Computed values

Q: What does PET-OMat-S (machine-learned potential) give for MnRu2Al [I4/mmm] (-3% biaxial strain in the (001) plane)?
A: The energy difference ΔE with respect to the unstrained lattice is 24.38 meV per atom and the mean in-plane stress σ∥ (positive = tensile) is -10.10 GPa.

Task: estimate the CHGNet 0.3.0 (machine-learned potential) result for Ta4MoC5 [R-3m] (-0.75% biaxial strain in the (10-10) plane).
Answer: energy difference ΔE with respect to the unstrained lattice 0.945 meV per atom and mean in-plane stress σ∥ (positive = tensile) -1.812 GPa

Q: What does MACE-MPA-0 (machine-learned potential) give for Mo2C [Pbcn] (+0.5% biaxial strain in the (001) plane)?
A: The energy difference ΔE with respect to the unstrained lattice is 0.884 meV per atom and the mean in-plane stress σ∥ (positive = tensile) is 2.307 GPa.

Task: estimate the CHGNet 0.3.0 (machine-learned potential) result for TaGe2 [P6222] (+0.75% biaxial strain in the (0001) plane).
Answer: energy difference ΔE with respect to the unstrained lattice 1.201 meV per atom and mean in-plane stress σ∥ (positive = tensile) 1.441 GPa

Q: What does Stillinger-Weber (force field) give for ordered Hg0.5Cd0.5S0.75Se0.25 [P3m1] (-1.5% biaxial strain in the (11-20) plane)?
A: The energy difference ΔE with respect to the unstrained lattice is 4.126 meV per atom and the mean in-plane stress σ∥ (positive = tensile) is -1.736 GPa.

Task: estimate the PET-MAD-S 1.6 (machine-learned potential) result for HfSiC2 [P3m1] (-3% biaxial strain in the (0001) plane).
Answer: energy difference ΔE with respect to the unstrained lattice 28.57 meV per atom and mean in-plane stress σ∥ (positive = tensile) -12.43 GPa

Q: What does PBEsol give for ordered Sc0.5In0.5N [R-3m] (-2% biaxial strain in the (10-10) plane)?
A: The energy difference ΔE with respect to the unstrained lattice is 12.64 meV per atom and the mean in-plane stress σ∥ (positive = tensile) is -8.821 GPa.

Q: What does PET-OMat-S (machine-learned potential) give for Ni2InSn [Fm-3m] (+2% biaxial strain in the (001) plane, other dimensions held)?
A: The energy difference ΔE with respect to the unstrained lattice is 8.833 meV per atom and the mean in-plane stress σ∥ (positive = tensile) is 4.229 GPa.

Task: estimate the MACE-MPA-0 (machine-learned potential) result for Ti4CrC5 [R-3m] (-1% biaxial strain in the (0001) plane).
Answer: energy difference ΔE with respect to the unstrained lattice 3.476 meV per atom and mean in-plane stress σ∥ (positive = tensile) -5.826 GPa

Task: estimate the r2SCAN result for YAgGe [P-62m] (-1% uniaxial strain along [11-20]).
Answer: energy difference ΔE with respect to the unstrained lattice 0.909 meV per atom and uniaxial stress (tension positive) -1.352 GPa

Task: estimate the PBE result for ordered In0.75Ga0.25N [P3m1] (-1.6% uniaxial strain along [0001]).
Answer: energy difference ΔE with respect to the unstrained lattice 2.477 meV per atom and uniaxial stress (tension positive) -3.174 GPa

Q: What does LDA give for HfSnO4 [Cmmm] (+3% biaxial strain in the (001) plane)?
A: The energy difference ΔE with respect to the unstrained lattice is 23.31 meV per atom and the mean in-plane stress σ∥ (positive = tensile) is 9.948 GPa.

Task: estimate the MACE-MPA-0 (machine-learned potential) result for Zn2In2O5 [P6_3/mmc] (+1% biaxial strain in the (0001) plane).
Answer: energy difference ΔE with respect to the unstrained lattice 2.289 meV per atom and mean in-plane stress σ∥ (positive = tensile) 2.652 GPa

Task: estimate the MACE-MPA-0 (machine-learned potential) result for SnSi4C [Cm] (-1.5% biaxial strain in the (010) plane).
Answer: energy difference ΔE with respect to the unstrained lattice 3.668 meV per atom and mean in-plane stress σ∥ (positive = tensile) -2.035 GPa

Task: estimate the MACE-MPA-0 (machine-learned potential) result for Mg4ReN4 [P-43m] (-3% biaxial strain in the (001) plane).
Answer: energy difference ΔE with respect to the unstrained lattice 16.94 meV per atom and mean in-plane stress σ∥ (positive = tensile) -7.571 GPa

Q: What does PET-OMat-S (machine-learned potential) give for CuPt-ordered Ga0.5Al0.5As (+1.5% uniaxial strain along [1-100])?
A: The energy difference ΔE with respect to the unstrained lattice is 1.729 meV per atom and the uniaxial stress (tension positive) is 1.550 GPa.